Computed values

crystal & system & functional & remark & result \\
\hline
gaseous Mo(N(CH3)2)3(SiHCl2) & - & ωB97X-D3(BJ) & - & dipole moment 5.89 D \\
GaN & Ca–P complex (CaGa–PN), charge 0, spin 1/2, about C3v symmetry, nucleus: Ga with 4 N at 1.91 to 2.01 Å, 5.11 Å from the atom with the most spin, mean of 3 alike & r²SCAN on HSE06 geometries & - & quadrupole coupling eQVzz/h of ⁶⁹Ga 13.3 MHz; net spin on the atom (in its Voronoi cell) 0.001 electrons \\
the gas-phase ligand exchange MoO2F2 + SiCl4 → MoO2ClF + SiCl3F & - & ωB97X-D3(BJ) & - & activation entropy at 298 K and 1 bar (from separated reactants, singlet path) -167.3 J/(mol K); zero-point contribution to the activation enthalpy (from separated reactants, singlet path) 2.6 kJ/mol \\
perovskite-phase BaZrO₃ with Na occupying 1 of the Ba sites and F occupying 1 of the O sites in 8 formula units & lowest-energy arrangement found, fully relaxed cell, space group Amm2, pseudocubic a ≤ b ≤ c & GGA-PBEsol & not checked against measurements; the cell is polar, so this may be a frozen ferroelectric's response; its symmetry isn't settled; includes local shifts around the defects & ionic polarization from formal charges 1.3 μC/cm² \\